Simulation summary

RuI₃* → RuI₂* + I* on Ru(0001)
functional: rev-vdW-DF2
Ru-I distance in the transition state (breaking bond): 3.78 Å
magnitude of the transition state's imaginary frequency (rigid slab): 43 cm-1
net Bader charge on the adsorbate in the transition state: -0.44 e
zero-point correction to the forward barrier: 0.00 eV